monoclinic C9H5N3 (P2_1/c), N monovacancy, 4e site (0.38, 0.04, 0.66) by HSE06 → acceptor ionization energy (0/-) 2.20 eV, (0/-) level's depth below the conduction band minimum 0.93 eV
SrAl2SiO3N2 (P212121), (010) surface, ending in Sr over N (out of AlN), Al (out of AlN) and O by r2SCAN → outward displacement of the outermost Sr atoms relative to the slab centre -0.35 Å
wurtzite gallium mononitride, Ga-vacancy-assisted migration of Ga-site Si, doubly negative by RPA+ on r2SCAN's orbitals (remark: this method missed its lab check) → energy barrier for diffusion within the (0 0 1) plane 3.42 eV
orthorhombic ordered In0.5Al0.5N (Pmc2_1), In monovacancy by r2SCAN with HSE06 band edges → ZPL energy for hole capture by the -1 charge state 1.44 eV, relaxation energy E_rel (hole capture, initial charge -1) 0.35 eV, mean phonon energy of the q → q + 1 hole-capture transition with q = -1 57 meV, lower bound on the Huang–Rhys factor S for hole capture in charge state -1 6.1, classical NMP hole-capture barrier (initial charge state -1) 0.87 eV, peak photon energy emitted if hole capture by the -1 charge state is radiative 1.10 eV
monoclinic Bi3Se2S2(20-1) surface (C2/m), BiSe termination above S by r2SCAN+rVV10 → half the trace of the surface stress tensor (tensile positive) 0.0 N/m
orthorhombic K3InP2 (Ibam), neutral K monovacancy, under K-rich growth conditions, 4a site at x = 0, y = 0, z = 0.25 by r2SCAN+rVV10 → formation energy 1.80 eV
orthorhombic ordered Mg0.5Zn0.5Se (Pmn2_1), Se self-interstitial by HSE06 → (+/0) level relative to the valence band maximum 0.45 eV, donor ionization energy (+/0) 2.55 eV, (0/2-) level relative to the valence band maximum 2.79 eV, (0/2-) level's depth below the conduction band minimum 0.22 eV
half-Heusler NbCoSb(111) surface (F-43m), Sb termination above Co and, on the other side, Nb termination above Co by r2SCAN → mean E_surf 1.18 J/m², average of the principal surface stresses (mean of both faces, tension positive) 3.2 N/m
monoclinic ordered Hf0.5Zr0.5O2 (Pc), defect pair of H in an interstitial position and a Zr monovacancy, atomically ordered alloy by HSE06 (remark: the host may rearrange around v_Zr–H_i(0); v_Zr(0) can rearrange into a lower defect; the host may rearrange around v_Zr(0); v_Zr can rearrange into a lower defect) → association energy (neutral defects, > 0 is attractive) 5.26 eV
orthorhombic Sr2Rh5B4(111) surface (Fmmm), a half layer of Rh termination above Sr by r2SCAN → half the trace of the surface stress tensor (tensile positive) 1.5 N/m
tetragonal La2MgPd2(110) surface (P4/mbm), a half layer of Mg termination above La by r2SCAN → vacuum work function 3.11 eV
orthorhombic copper cadmium germanium selenide (Pmn2_1), Cd monovacancy, in the growth environment that most promotes this defect by r2SCAN with HSE06 band edges (remark: further charges may be stable) → ΔHf (EF = E_VBM + Eg/2) 1.10 eV
Ag2CdSiTe4 (I-42m), Te vacancy by r2SCAN+rVV10 with HSE06 band edges → number of unpaired spins in charge state +2 0.00, number of unpaired spins in charge state 0 0.00, number of unpaired spins in charge state -1 1, number of unpaired spins in charge state -2 0.00
rhombohedral calcium nitride bromide(10-11) surface (R-3m), a half layer of Br termination above Ca, from the bulk band edges by HSE06 → conduction band minimum below the vacuum level 1.57 eV
Cd0.5Mg0.5Se (P6_3mc), randomly mixed alloy by HSE06 → theoretical band-gap energy 2.52 eV
cubic Sc2O3 (Ia-3), interstitial Si by r2SCAN with HSE06 band edges → (-/2-) level relative to the valence band maximum 5.00 eV, (-/2-) level's depth below the conduction band minimum 0.69 eV